alpha-cristobalite SiO2 (101) surface carrying 4.9 × 10¹⁴ single silanols/cm², those unreacted O-H bonds that were held in place (2 per cell) around the step O-H* + Hf(OiPr)4 → O-Hf(OiPr)3* + iPrOH, 1.6 nm² surface cell | finite-field PBEsol (remark: not checked against measurements; another conformer than in r2SCAN+rVV10; each bond is taken as a local mode) | summed infrared intensity of their stretches (before the step, field normal to the surface) 12 km/mol
amorphous InGaZnO4 with 6.9 OH/nm², those unreacted O-H bonds that were held in place (4 per cell) around the step O-GaMe2* + H2O → O-GaMe(OH)* + CH4 (earlier: GaMe3 binds at O-H and loses Me as CH4), 1.2 nm² surface cell | finite-field PBEsol (remark: not checked against measurements; one small patch, and a learned potential made the glass; noisy force constants; the product may have lower forms; each bond is taken as a local mode) | summed infrared intensity of their stretches (after the step, field normal to the surface) 38 km/mol